According to LC-ωPBE-D3(BJ)/SMD//B3LYP-D4, aqueous-phase Si–N bond breaking by H2SO4 in silicon nitride modeled by the SiF3-N(SiH3)2 cluster (microsolvated by 3 additional H2O, c(preassociated etchant) = 1 mol/L, associative path) (remark: this method missed its lab check; in ωB97M-V/SMD it lies below a neighboring minimum, so is no barrier from that side) has a Gibbs energy of the third transition state relative to the separated reactants (H transfer, 25 °C) of 32.9 kJ/mol.
At the DFT-HSE06 level, an O vacancy near the interface of orthorhombic Hf0.5Zr0.5O2(100) on amorphous SiO2 (5.7 Å into the amorphous SiO2 from interface 1, at a site bonded to 2 Si) (remark: one site in one model; includes a wider rearrangement of the stack; not converged with the cell's size; this method missed its lab check) shows an effective correlation energy U (charge +1) of -0.38 eV.